hexagonal tungsten mononitride (WN) (P63mc, #186), (10-10)-oriented surface, film thickness 7.5 Å
functional: DFT (PBEsol)
surface energy: 1.63 J/m²

zinc-blende ZnS (F-43m), (110) surface, 7.6 Å film
functional: PBE+D3(BJ)
remark: doubtful: it includes the strain energy of another functional's geometry
surface energy: 0.79 J/m²

pseudobrookite magnesium dititanate, (001)-oriented surface, film thickness 10.1 Å
functional: DFT (LDA)
remark: doubtful: it includes the strain energy of another functional's geometry
surface energy: 1.58 J/m²

tetragonal PbSi4Ge5 (I-4m2, #119), (100)-oriented surface, film thickness 6.1 Å
functional: AM05
remark: doubtful: it includes the strain energy of another functional's geometry
surface energy: 0.82 J/m²

monoclinic Ga3Al3As3Bi2Sb (Cm, #8), (010)-oriented surface, film thickness 12.8 Å
functional: PET-OMat-S (machine-learned potential)
surface energy: 0.36 J/m²

NaTl-type LiCd, (111)-oriented surface, film thickness 7.8 Å
functional: PET-MAD-S 1.6 (machine-learned potential)
surface energy: 0.70 J/m²

Cu2SnS3 (Cc), (010) surface, 5.7 Å film
functional: SCAN
remark: doubtful: it includes the strain energy of another functional's geometry
surface energy: 0.50 J/m²

orthorhombic TiNbSi2 (Immm, #71), (100)-oriented surface, film thickness 7.1 Å
functional: PW91
remark: doubtful: it includes the strain energy of another functional's geometry
surface energy: 1.91 J/m²

delta′-LiAl3 (Pm-3m, #221), (111)-oriented surface, film thickness 7.0 Å
functional: DFT (PBE)
surface energy: 0.78 J/m²

orthorhombic RuIr (Pmmn, #59), (001)-oriented surface, film thickness 14.2 Å
functional: DFT (PBE)
surface energy: 3.47 J/m²

Ti (P6/mmm), (0001) surface, 12.1 Å film
functional: DFT (LDA)
remark: doubtful: it includes the strain energy of another functional's geometry
surface energy: 2.16 J/m²
observed: Ti (phase not stated): mean surface energy = 1.69 J/m² (at the melting point)

tetragonal LaSi2TaO8 (I-4m2, #119), (100)-oriented surface, film thickness 6.9 Å
functional: DFT (PBEsol)
surface energy: 0.53 J/m²

monoclinic ordered Ta0.5Nb0.5P (Pc, #7), (010)-oriented surface, film thickness 9.4 Å
functional: WC
remark: doubtful: it includes the strain energy of another functional's geometry
surface energy: 2.65 J/m²

hexagonal nickel(II) sulfide, (11-20)-oriented surface, film thickness 6.8 Å
functional: DFT (PBEsol)
surface energy: 0.51 J/m²

CuAl2-type Ta2Ni (I4/mcm), (101) surface, 7.7 Å film
functional: EAM (force field)
surface energy: 2.28 J/m²

GaVGe2 (P3m1), (11-20) surface, 8.2 Å film
functional: DFT (PBEsol)
surface energy: 0.45 J/m²

ThCr2Si2-type LaPd2As2, (100)-oriented surface, film thickness 8.5 Å
functional: r2SCAN+SOC
remark: doubtful: it includes the strain energy of another functional's geometry
surface energy: 1.13 J/m²

monoclinic W2MoSi6 (C2/m, #12), (100)-oriented surface, film thickness 11.8 Å
functional: rev-vdW-DF2
remark: doubtful: it includes the strain energy of another functional's geometry
surface energy: 2.69 J/m²

BeSnP2 (I-42d), (110) surface, 3.8 Å film
functional: SevenNet-0 (machine-learned potential)
surface energy: 0.63 J/m²

tetragonal Ru2Al3 (I4/mmm, #139), (001)-oriented surface, film thickness 14.2 Å
functional: DFT (PBE)
remark: doubtful: it includes the strain energy of another functional's geometry
surface energy: 1.31 J/m²

monoclinic Ni3Sn4 (C2/m, #12), (110)-oriented surface, film thickness 7.6 Å
functional: DFT (LDA)
remark: doubtful: it includes the strain energy of another functional's geometry
surface energy: 1.38 J/m²

orthorhombic PtCu2 (Immm, #71), (010)-oriented surface, film thickness 9.2 Å
functional: MEAM (force field)
surface energy: 1.68 J/m²

ilmenite potassium metaantimonate, (11-20)-oriented surface, film thickness 5.5 Å
functional: PBE+D3(BJ)
remark: doubtful: it includes the strain energy of another functional's geometry
surface energy: 0.77 J/m²

orthorhombic platinum silicide (Pnma, #62), (001)-oriented surface, film thickness 8.9 Å
functional: DFT (PBEsol)
surface energy: 1.73 J/m²

hexagonal RhCo (P-6m2, #187), (11-20)-oriented surface, film thickness 7.9 Å
functional: DFT (PBEsol)
surface energy: 2.75 J/m²

thortveitite (scandium disilicate) (C2/m, #12), (110)-oriented surface, film thickness 5.1 Å
functional: DFT (PBE)
remark: doubtful: it includes the strain energy of another functional's geometry
surface energy: 0.90 J/m²

beta-Ga2O3 (C2/m), (100) surface, 11.9 Å film
functional: revPBE+D3(BJ)
remark: doubtful: it includes the strain energy of another functional's geometry
surface energy: 0.84 J/m²

orthorhombic TaMo2 (Fmmm, #69), (100)-oriented surface, film thickness 9.5 Å
functional: DFT (PBEsol)
surface energy: 3.66 J/m²

trigonal PdNi2 (P-3m1, #164), (11-20)-oriented surface, film thickness 5.2 Å
functional: EAM (force field)
surface energy: 1.79 J/m²

orthorhombic VNbS4 (Cmmm, #65), (100)-oriented surface, film thickness 4.1 Å
functional: SevenNet-0 (machine-learned potential)
surface energy: 0.67 J/m²

C40 niobium disilicide, (0001)-oriented surface, film thickness 4.4 Å
functional: PET-OMAD-S (machine-learned potential)
remark: doubtful
surface energy: 2.11 J/m²

monoclinic sodium hydroxide, (010)-oriented surface, film thickness 8.4 Å
functional: DFT (PBEsol)
surface energy: 0.42 J/m²